ScHf₂Zn₉ [C2/m], (100) slab, 8.4 Å thick film / r²SCAN / electron work function 4.1 eV